Simulation summary

crystal & space group & system & method & remark & result \\
\hline
amorphous In-Ga-Zn-O (In:Ga:Zn = 3:1:1) & - & In atom (bonded to 6 O at 2.09 to 2.41 Å), defect-free, quenched sample 2 & LAK on r²SCAN geometries & such values missed their lab check, which had only other elements; a learned potential made the glass; the sign means little, as η is near 1 & quadrupole coupling C_Q of ¹¹⁵In 179 MHz \\
a-In-Ga-O (cation ratio In:Ga = 1:2) & - & Ga atom (bonded to 6 O; 3.72 Å from the defect) at an O vacancy (charge 0; the missing O was bonded to 2 In and 1 Ga; nearest metals Ga at 1.6 Å, In at 1.9 Å, In at 2.4 Å, Ga at 3.0 Å and Ga at 3.4 Å) & DFT (r2SCAN) & not checked against measurements; a learned potential made the glass; with the core hole its sign may differ & initial-state Ga 1s binding-energy shift (relative to its element's mean in the defect-free film) -0.24 eV; initial-state Ga 1s binding-energy shift (relative to the same atom without the defect) 0.17 eV \\
gaseous MoPhCl5 & - & name: pentachloro(phenyl)molybdenum & binary-encounter-Bethe (BEB) theory on Hartree-Fock orbitals with an ωB97M-V threshold & not checked against measurements; Hartree-Fock's electronic state may differ from DFT's & total electron-impact ionization cross section at 70 eV 30.6 Å²; total electron-impact ionization cross section at 100 eV 29.8 Å²; total electron-impact ionization cross section at 200 eV 23.5 Å²; total electron-impact ionization cross section at 500 eV 13.7 Å²; total electron-impact ionization cross section at 1000 eV 8.29 Å² \\
bixbyite-structure In₂O₃(111) fluorinated to 3.4 F per nm² & - & reaction In(acac)* + 2 F* → In vacancy + InF2(acac)(g) at a top In atom (originally bonded to 3 O and 3 F), 1.78 nm² cell & ωB97M-V//r²SCAN+rVV10 & not checked against measurements; a state may be metastable & desorption energy of the etch product 6.10 eV \\
Ru(acac)2(CO) adsorbed on Ru(0001) & - & acac: acetylacetonate & rev-vdW-DF2 & - & net Bader charge on the adsorbate -1.10 e; work function change on adsorption (one adsorbate per 1.59 nm²) -1.04 eV; highest harmonic wavenumber of the adsorbate 3061 cm-1 \\
oxygen vacancy in amorphous mixed In–Ga oxide, metal ratio In:Ga = 1:1 & - & 180-atom sample no. 4 & HISS + transition-state theory with r²SCAN prefactors & a learned potential made the glass; not checked against measurements; corrected for the glass's own relaxation & log10 of the defect's diffusivity in cm²/s (at 100 °C, Fermi level at the conduction band minimum, with trapping at charge 0) -33.8; log10 of the defect's diffusivity in cm²/s (at 200 °C, Fermi level at the conduction band minimum, with trapping at charge 0) -26.4; log10 of the defect's diffusivity in cm²/s (at 300 °C, Fermi level at the conduction band minimum, with trapping at charge 0) -21.6; log10 of the defect's diffusivity in cm²/s (at 400 °C, Fermi level at the conduction band minimum, with trapping at charge 0) -18.3 \\
interstitially incorporated Rh in amorphous SiO₂ & - & charge +2, Fermi level at mid-gap, mean over cells' lowest sites & DD-PBE0 on r²SCAN geometries & not checked against measurements; a learned potential made the glass & solution energy (against a free Rh atom) 0.08 eV \\
Mo₅Si₃(110)-Si surface carrying an atomic C adlayer & - & 1.01 nm² cell & rev-vdW-DF2 & the surface itself rearranges; lies above a mixture of thinner and denser layers in rev-vdW-DF2 & work function (6.0 per nm²) 5.18 eV; mean Bader charge per adsorbate (6.0 per nm²) -1.61 e \\
0.5 ML O(3-fold hollow)/Mo(110)-(2×1) & - & reacted MoF6 (split into F4Mo (on Mo and O) and 2 × F (on Mo)), coverage 0.89 per nm² & r²SCAN on r²SCAN+rVV10 geometries & other products may be lower & work function with the adsorbate 6.08 eV \\
Co2Si-type Pd₂Sn & - & r2SCAN structure, axes b < a < c & LAK & - & product ρλ of resistivity and mean free path (constant mean free path, along a) 13.8 ×10⁻¹⁶ Ω m²; product ρλ of resistivity and mean free path (constant mean free path, along b) 11.8 ×10⁻¹⁶ Ω m²; product ρλ of resistivity and mean free path (constant mean free path, along c) 17.9 ×10⁻¹⁶ Ω m²; product ρλ of resistivity and mean free path (constant mean free path, from the conductivity's mean over directions) 14.1 ×10⁻¹⁶ Ω m² \\
CF₂ on a-Al₂O₃ with 7.2 F per nm² & - & coverage 0.90 per nm², intact & rev-vdW-DF2//r²SCAN+rVV10 & not checked against measurements; one small patch, and a learned potential made the glass; the surface is metastable, as it has a lower form; at best metastable, as a reacted form is lower in r2SCAN+rVV10 & adsorption energy (negative if bound) -1.01 eV \\
F⁻ + Ge(NH₂)₂⁺ ion-pair channel of gas-phase GeF(NH₂)₂ under electron impact & - & - & ωB97M-V//ωB97X-D3(BJ) & not checked against measurements & thermochemical threshold energy at 0 K 8.56 eV \\
vacancy-compensated Gd-doped ZrO₂ in the antipolar Pbca structure, 6.25% Gd on cation sites, 1.56% V_O on O sites & - & stress-free, one quasi-random Zr30Gd2O63 cell & DFT (r2SCAN) & not checked against measurements & shortest edge of the pseudocubic cell 5.066 Å; middle edge of the pseudocubic cell 5.130 Å; longest edge of the pseudocubic cell 5.286 Å \\
aqueous cleavage of the Si-O bond of Si(CH3)3-OSiH3 (a cluster model of a low-k organosilicate) by HO2⁻ (keeping its O-O bond) & - & 3 further explicit waters, etchant at 1 mol/L, associative path & ωB97M-V/SMD//B3LYP-D4 & this method missed its lab check & gas-phase electronic part of the Gibbs energy barrier at 25 °C -65.5 kJ/mol; continuum solvation part of the Gibbs energy barrier at 25 °C 59.5 kJ/mol; zero-point part of the Gibbs energy barrier at 25 °C 11.1 kJ/mol; thermal enthalpy part of the Gibbs energy barrier at 25 °C -0.8 kJ/mol; entropic (-TΔS) part of the Gibbs energy barrier at 25 °C 54.9 kJ/mol \\
aqueous cleavage of the Hf-O bond of Hf(OH)3-OY(OH)2(H2O) (a cluster model of doped or mixed HfO2) by HCl & - & 3 further explicit waters, etchant at 1 mol/L, its parts already together, a path on which the metal first binds the new group & LC-ωPBE-D3(BJ)/SMD//B3LYP-D4 & this method missed its lab check; the metal has fewer neighbors than in many solids, so may react far more easily than its film; the metal may hold too few waters; ωB97M-V's barriers on metals are below measured ones; forms with a further bridge, which can be much lower, were left out & Gibbs energy barrier at 25 °C (largest rise from the reactants or any minimum reached first) 75.6 kJ/mol; log10 of the Eyring rate per bond in s⁻¹ (25 °C, 1 mol/L of preassociated etchant) -0.5 \\
AsH₃ adsorbed on freestanding monolayer h-BN & - & coverage 0.74 per nm², intact & ωB97M-V//r²SCAN+rVV10 & not checked against measurements & adsorption energy (negative if bound) -0.23 eV \\
gas-phase reaction ScCp2(hmds) → ScCp2 + hmds & - & hmds: bis(trimethylsilyl)amido & a collision-limit estimate on r²SCAN-D4//PBE0-D3(BJ) & not checked against measurements & log10 of an upper bound on the high-pressure rate constant in s⁻¹ (200 °C) -21.2; log10 of an upper bound on the high-pressure rate constant in s⁻¹ (300 °C) -13.7; log10 of an upper bound on the high-pressure rate constant in s⁻¹ (400 °C) -8.4 \\
the reaction Al(CH3CH(CH2)CH3)3(g) + CoH(PF3)4(g) → CoAl(s) + 3 CH3C(CH2)CH3(g) + 4 PF3(g) + 2 H2(g) & - & - & RPBE//rev-vdW-DF2 & this method missed its lab check, putting depositions too far uphill & electronic reaction energy 1.69 eV; reaction free energy with each gas at 1 bar (200 °C) -4.05 eV; reaction free energy with each gas at 1 bar (300 °C) -5.10 eV; reaction free energy with each gas at 1 bar (400 °C) -6.14 eV \\
interstitially incorporated Be in amorphous Si₃N₄ & - & charge +2, Fermi level at mid-gap, mean over cells' lowest sites & DFT (r2SCAN) & not checked against measurements; a learned potential made the glass; the guest binds to a flaw of the glass in some cells & solution energy (against bulk Be) -0.17 eV; solution energy (against a free Be atom) -3.97 eV \\
Si₃N₄ (silicon nitride) & P6₃/m & (0001) facet, β-Si3N4-type structure, 17.4 Å slab, relaxed in the 1×1 cell, cut between atomic planes 1.45 Å apart, with Si and N outermost on both sides, on one of the slab's two faces, for the Si atom 0.63 Å below the outermost atom & DFT (r2SCAN) & may depend on the slab's thickness & outward displacement from the bulk site (the lower of its 2 distinct values) -0.15 Å; outward displacement from the bulk site (the higher of its 2 distinct values) -0.14 Å; lateral displacement from the bulk site 0.51 Å; Bader charge 2.93 e; shortest Si-N distance 1.622 Å \\
reaction 3 NiCp2(g) + 2 SiCl4(g) + 7 H2(g) → Ni3Si2(s) + 6 CpH(g) + 8 HCl(g) & - & - & ωB97M-V with measured sublimation enthalpies and rev-vdW-DF2's formation energy of the solid & this method missed its lab check & reaction enthalpy at 298 K 1.19 eV \\
interstitial H near the interface of Al2O3 on As-terminated In0.5Ga0.5As(001) & - & 1.2 Å into the In0.5Ga0.5As from interface 2, the lower As-terminated (001) face of In0.5Ga0.5As against Al2O3, bonded to 1 As at charge +1, bonded to 1 As at charge -1 & HISS & one site in one model; includes a wider rearrangement of the stack; the same calculation in HSE06 missed its lab check & transition level above valence band of In0.5Ga0.5As (+1/-1) 0.81 eV \\
elementary step Al(C₂H₅)₃* + NiCl₂* → Al(C₂H₅)₃Cl* + NiCl* on Al/Ni-terminated NiAl(110) & - & - & RPBE//rev-vdW-DF2 & this method puts whole depositions too far uphill & reaction energy (each species adsorbed separately) 0.12 eV \\
single Mo adatom on Zr-substituted Ta(110) (Zr in 1/4 of the top layer) & - & - & r²SCAN+rVV10 & the slab's magnetism may be an artefact; the added element's arrangement is assumed & distance to the nearest Ta atom (at its lowest site) 2.49 Å; height above the clean surface's outermost atom (at its lowest site) 1.40 Å; Bader charge (at its lowest site) -0.66 e; magnitude of its Hirshfeld spin moment (at its lowest site) 0.00 μB \\
an isolated pair of neutral V and Cu atoms & - & lowest electronic state found, spin-unrestricted & scalar-relativistic r²SCAN & - & net number of unpaired spins (0.5 Å apart) 2; net number of unpaired spins (0.6 Å apart) 4; net number of unpaired spins (0.7 Å apart) 4; net number of unpaired spins (0.8 Å apart) 4; net number of unpaired spins (0.9 Å apart) 4; net number of unpaired spins (1 Å apart) 4 \\
Os2Al3 & I4/mmm & 0.2 at.% excess Os & PBEsol + dilute-defect thermodynamics & the same calculation in r2SCAN missed its lab check on diffusion in compounds; uses lower magnetic states in which it wasn't relaxed & effective activation energy at 300 °C of diffusion by the Al vacancy, formation plus migration (along c) 3.96 eV \\
aqueous cleavage of the Si-O bond of SiF2-O in the ring SiF2O(SiH2O)2 (a cluster model of strained SiO2) by water & - & 3 further explicit waters, in pure water, associative path & r²SCAN-D4/SMD//B3LYP-D4 & this method missed its lab check & Gibbs energy of the product complex relative to the separated reactants (25 °C) -7.8 kJ/mol \\
the reaction TiI2* → TiI* + I* on Si-terminated C49-TiSi2(021) (axes a < c < b) & - & - & rev-vdW-DF2 & this method missed its lab check & activation barrier from the adsorbed reactant 0.41 eV \\
gaseous La(OH)2⁻ & - & singlet, anion of: dihydroxolanthanum & ωB97X-D3(BJ) & - & Hirshfeld charge on the La atom -0.24 e; Hirshfeld charge on each hydroxo ligand -0.38 e \\
an O vacancy near the interface of amorphous Al2O3 on amorphous InGaZn4O7 & - & 3.8 Å into the amorphous InGaZn4O7 from interface 2, at a site bonded to 1 Ga + 1 In + 1 Zn & HISS & one site in one model; shallow levels aren't counted; the defect moves or rebonds away from this site; a nearby site is lower; a lower state of another sort isn't counted; a lower structure may be missing & stable charge with the Fermi level at the VBM of amorphous InGaZn4O7 2 e; stable charge with the Fermi level at the CBM of amorphous InGaZn4O7 0.00 e \\
hydroxylated monoclinic ZrO2(-111), with 4.5 bridging OH per nm² & - & reaction Ru(EtCp)2 → Ru(EtCp)* + EtCp* (Ru(EtCp)2 = bis(ethylcyclopentadienyl)ruthenium), 1.33 nm² cell & HSE06-D3(BJ)//r²SCAN+rVV10 & not checked against measurements & reaction energy (from the separated reactants to the adsorbed products) 0.63 eV \\
(2×1) Si(100) with H on every dimer atom, one each & - & etch step (*Si)2SiF2 + HF(g) + H2O(g) → (*Si)SiF3 + *SiH + H2O(g) (HF breaking the Si-Si back bond, with H2O as the proton's relay; once the site has reacted with 1 HF), 1.18 nm² cell & RPBE//r²SCAN+rVV10 & not checked against measurements & co-adsorption energy of both molecules before reaction (negative if bound) -0.10 eV; reaction energy (from the separated reactants to the separated products) -0.73 eV; reaction energy (from the separated reactants to the adsorbed products, before desorption) -0.50 eV; desorption energy of the gaseous product -0.23 eV \\